CCHCHCHCH(C)O* + O* -> CCHCCHCH(C)O* + OH* on Ru (101̄5) by optB88-vdW//rev-vdW-DF2 (remark: not checked against measurements) → ΔE_r (each adsorbed species calculated separately) 0.84 eV